Computed values

compound & case & theory & remark & result \\
\hline
the aqueous reaction Br2 + Zn(OH)(SH)(H2O)2 → SHBr + ZnBr(OH)(H2O)2 & undissociated molecules at 1 mol/L in pure water, no explicit solvent & ωB97M-V/C-PCM//B3LYP-D4 & checked against only a few measurements & Gibbs energy of reaction at 25 °C -99.3 kJ/mol \\
aqueous reaction H14F2Si10 (SMILES F[Si]1(F)[SiH]2[SiH2][SiH]3[SiH2][SiH]([SiH2]2)[SiH2][SiH]1[SiH2]3) + NH2OH → H17F2NOSi10 (SMILES NO[Si](F)(F)[SiH]1[SiH2][SiH]2[SiH2][SiH2][SiH2][SiH]([SiH2]2)[SiH2]1) & undissociated solutes at 1 mol L⁻¹ in pure water, no explicit solvent molecules & r2SCAN-D4/SMD//B3LYP-D4 & checked against only a few measurements & Gibbs energy of reaction at 25 °C -62.5 kJ/mol \\
the aqueous reaction CH3C(O)OOH + GeF(OH)(GeH3)2 → CH3COOH + GeF(OH)(GeH3)(OGeH3) & undissociated molecules at 1 mol/L in pure water, no explicit solvent & DLPNO-CCSD(T)/CBS//B3LYP-D4 plus ωB97M-V/SMD solvation & checked against only a few measurements & Gibbs energy of reaction at 25 °C -383.8 kJ/mol \\
reaction of H3PO4 with Ti(OH)3(OTiF2(OH)) in water to give TiF2(OH)(OP(O)(OH)2) and Ti(OH)4 & undissociated solutes at 1 mol L⁻¹ in pure water, no explicit solvent molecules & PBE0-D3(BJ)/SMD//B3LYP-D4 & checked against only a few measurements & Gibbs energy of reaction at 25 °C 12.8 kJ/mol \\
transformation of SiH(CH3)2(OSiH3) plus H2O into SiH(OH)(CH3)2 plus SiH3(OH) under aqueous conditions & undissociated solutes at 1 mol L⁻¹ in pure water, no explicit solvent molecules & PBE0-D3(BJ)/SMD//B3LYP-D4 & checked against only a few measurements & Gibbs energy of reaction at 25 °C 7.6 kJ/mol \\
transformation of SiF2(OH)(CH3) plus S(O)2(OH)(OOH) into SiF2(OH)(OCH3) plus H2SO4 under aqueous conditions & undissociated solutes at 1 mol L⁻¹ in pure water, no explicit solvent molecules & PBE0-D3(BJ)/SMD//B3LYP-D4 & checked against only a few measurements & Gibbs energy of reaction at 25 °C -330.9 kJ/mol \\
aqueous reaction S(O)2(OH)(OOH) + H16Si10 (SMILES [SiH2]1[SiH]2[SiH2][SiH]3[SiH2][SiH]1[SiH2][SiH]([SiH2]2)[SiH2]3) → H2SO4 + H16OSi10 (SMILES O[SiH]1[SiH]2[SiH2][SiH]3[SiH2][SiH]([SiH2]2)[SiH2][SiH]1[SiH2]3) & undissociated solutes at 1 mol L⁻¹ in pure water, no explicit solvent molecules & ωB97M-V/SMD//B3LYP-D4 & checked against only a few measurements & Gibbs energy of reaction at 25 °C -423.8 kJ/mol; electronic energy of reaction -431.1 kJ/mol \\
H3PO4(aq) + Zr(OH)3(OSiF3)(aq) → SiF3(OP(O)(OH)2)(aq) + Zr(OH)4(aq) & undissociated solutes at 1 mol L⁻¹ in pure water, no explicit solvent molecules & LC-ωPBE-D3(BJ)/SMD//B3LYP-D4 & checked against only a few measurements & Gibbs energy of reaction at 25 °C 51.2 kJ/mol \\